Calculated properties

With PET-OMat-S (machine-learned potential), we obtain for Ga₃ZnCo₄ (R-3m) a minimum optical phonon frequency ω_min at the Γ point (imaginary modes negative) of 123.9 1/cm.
With r2SCAN, we obtain for a Ba atom occupying a Sr lattice site (Ba_{Sr}) (site 1 of 3) in Au₃Sr₇ (P6₃mc) (Ba doping level: 3.57%) a length of lattice vector a of 11.10 Å, a c-axis lattice parameter of 7.270 Å, a mean dopant–neighbour distance over the 3 closest atoms of 3.236 Å and a relative variation of the volume per atom of 0.770 %.
With r2SCAN, we obtain for a Zr atom occupying a Bi lattice site (Zr_{Bi}) (site 2 of 3) in Bi₃SbTe₆ (P2₁/m) (substituted fraction x = 1/12) a substitutional energy of -1.69 eV.
Calculations on a neutral N interstitial defect (Nᵢ) in InIr₂O₆ (P-31m) (27-atom supercell) with HSE06 yield a density of electronic states g(E) within roughly 0.4 eV on either side of the Fermi level of 0.129 states/eV per atom, a spin polarization near E_F of -95.26 %, a total magnetization of the cell of 6 μ_B and a largest on-site spin moment of 0.794 μ_B.
Calculations on Sr3InAlSi2 (Imm2) with PBEsol yield a density of electronic states g(E) within roughly 0.2 eV on either side of the Fermi level of 0.306 states/eV per atom.
With r2SCAN, we obtain for an Al atom occupying a Si lattice site (Al_{Si}) in WHfSi (Pnma) (substituted fraction x = 1/8) a density of electronic states g(E) within roughly 0.4 eV on either side of the Fermi level of 0.335 states/eV per atom.
Calculations on a (0001) film of BaPb3 (about 14 Å thick) with r2SCAN+rVV10 yield a work function Φ of 3.19 eV.
With WC, we obtain for Ni substituting for Zn (site 2 of 3) in Y6Zn5Sn (C2/m) (1 in 10) (remark: doubtful: it includes the strain energy of another functional's geometry) a substitutional energy of 0.02 eV.
Calculations on Ti₂Si(100) (I4/mcm) (15.2 Å thick film) with SCAN+rVV10 yield a density of electronic states g(E) within roughly 0.2 eV on either side of the Fermi level of 0.678 states/eV per atom.
With PBEsol, we obtain for AgZr₂ (I4/mmm) a density of electronic states g(E) within roughly 0.4 eV on either side of the Fermi level of 0.774 states/eV per atom.
Calculations on Y₃Se₂(10-11) (R-3c) (11.3 Å thick film) with r2SCAN yield a density of electronic states g(E) within roughly 0.2 eV on either side of the Fermi level of 0.795 states/eV per atom.
With MS-PBEl, we obtain for an O atom occupying a B lattice site (O_{B}) in MoTiB₄ (P6/mmm) (substituted fraction x = 1/16) (remark: doubtful: it includes the strain energy of another functional's geometry) a substitutional energy of 1.43 eV.
With BEEF-vdW, we obtain for Bi substituting for Sb in Zr5FeSb3 (P63/mcm) (1 in 12) a density of electronic states g(E) within roughly 0.4 eV on either side of the Fermi level of 0.708 states/eV per atom and a spin polarization near E_F of -2.61 %.
With r2SCAN+rVV10, we obtain for Mo substituting for Mn in Sc2MnGe2 (P4/mbm) (1 in 6) (remark: not the ground state) a density of electronic states g(E) within roughly 0.4 eV on either side of the Fermi level of 0.559 states/eV per atom, a spin polarization near E_F of -1.90 %, a total magnetization of the cell of 17 μ_B and a largest on-site spin moment of 3.922 μ_B.
With vdW-DF2, we obtain for a Pt atom occupying a Li lattice site (Pt_{Li}) in CrLiRbO₄ (P6₃) (substituted fraction x = 1/6) (remark: doubtful: it includes the strain energy of another functional's geometry) a substitutional energy of 5.35 eV.
Calculations on Ba2CaRuO6 (Fm-3m) with MACE-MPA-0 (machine-learned potential) (remark: not the ground state; without LO-TO splitting) yield a highest Γ-point phonon frequency of 711 1/cm.